Calculated properties

Crystal	Case	Theory	Remark	Result
Fd-3m germanium host with titanium impurities at 3.12% occupancy of the Ge site (1.4×10²¹ cm⁻³)	periodic array of neutral dopants, at the undoped r2SCAN lattice, no spin-orbit coupling, conduction band edge taken at L	DFT (r2SCAN)	not checked against measurements	doping-induced shift of the lowest VBM-derived level -0.293 eV; VBM spectral weight (lowest split component) 76 %; Ev(doped) − Ev(undoped) for the second-lowest sublevel of the split edge 1.798 eV; VBM spectral weight (second split component from the bottom) 13 %
SnO2 (P42/mnm) with Se on 3.12% of the O sites (1.7×10²¹ cm⁻³)	periodic array of neutral dopants, at the undoped r2SCAN lattice, site symmetry m, no spin-orbit coupling	LAK on r2SCAN geometries	not checked against measurements; another form is close in energy, and other methods may prefer it	doping-induced shift of the lowest VBM-derived level -0.146 eV; VBM spectral weight (lowest split component) 78 %; Ev(doped) − Ev(undoped) for the second-lowest sublevel of the split edge 0.627 eV; VBM spectral weight (second split component from the bottom) 8 %
1.56 at.% Zn-substituted Ge (Fd-3m, impurity density 6.8×10²⁰ cm⁻³)	periodic array of neutral dopants, at the undoped r2SCAN lattice, no spin-orbit coupling, conduction band edge taken at L	TASK on r2SCAN geometries	not checked against measurements	doping-induced shift of the lowest VBM-derived level -0.885 eV; VBM spectral weight (lowest split component) 8 %; Ev(doped) − Ev(undoped) for the second-lowest sublevel of the split edge 0.219 eV; VBM spectral weight (second split component from the bottom) 91 %
diamond (Fd-3m) with Sb on 3.12% of the C sites (5.5×10²¹ cm⁻³)	periodic array of neutral dopants, at the undoped r2SCAN lattice, no spin-orbit coupling	DFT (r2SCAN)	not checked against measurements	doping-induced shift of the lowest VBM-derived level -2.005 eV; VBM spectral weight (lowest split component) 11 %; Ev(doped) − Ev(undoped) for the second-lowest sublevel of the split edge 0.254 eV; VBM spectral weight (second split component from the bottom) 81 %
Fd-3m germanium host with magnesium impurities at 3.12% occupancy of the Ge site (1.4×10²¹ cm⁻³)	periodic array of neutral dopants, at the undoped r2SCAN lattice, no spin-orbit coupling, conduction band edge taken at L	DFT (r2SCAN)	not checked against measurements	doping-induced shift of the lowest VBM-derived level -0.854 eV; VBM spectral weight (lowest split component) 14 %; Ev(doped) − Ev(undoped) for the second-lowest sublevel of the split edge 0.324 eV; VBM spectral weight (second split component from the bottom) 82 %
InN:C (P63mc, [C] = 2.0×10²¹ cm⁻³, 6.25% of In sites)	periodic array of neutral dopants, at the undoped r2SCAN lattice, site symmetry m, no spin-orbit coupling	HSE06 on r2SCAN geometries	not checked against measurements; the host is distorted throughout the cell; its carriers are neither clearly free nor bound	doping-induced shift of the lowest VBM-derived level -0.114 eV; VBM spectral weight (lowest split component) 15 %; Ev(doped) − Ev(undoped) for the second-lowest sublevel of the split edge 0.011 eV; VBM spectral weight (second split component from the bottom) 43 %
GaN:Ca (P63mc, [Ca] = 1.2×10²¹ cm⁻³, 2.78% of Ga sites)	periodic array of neutral dopants, at the undoped r2SCAN lattice, no spin-orbit coupling	HSE06 on r2SCAN geometries	not checked against measurements; the valence band edge is ill-defined	doping-induced energy shift of the lowest VBM sublevel, minority spin -0.087 eV; host VBM character of the lowest VBM-derived minority-spin level 69 %; ΔE on doping, 2nd-lowest split VBM level (minority spin) 0.456 eV; share of the valence-band-edge spectral weight in its second-lowest split component (minority spin) 27 %
Zn2SnO4 (P4122) with H at 3.1×10²¹ cm⁻³ on 6.25% of O sites	periodic array of neutral dopants, site beside 3 Zn and 1 Sn, at the undoped r2SCAN lattice, site symmetry 1, no spin-orbit coupling	DFT (r2SCAN)	not checked against measurements; its carriers are neither clearly free nor bound	doping-induced shift of the lowest VBM-derived level -0.125 eV; VBM spectral weight (lowest split component) 24 %; Ev(doped) − Ev(undoped) for the second-lowest sublevel of the split edge 0.029 eV; VBM spectral weight (second split component from the bottom) 50 %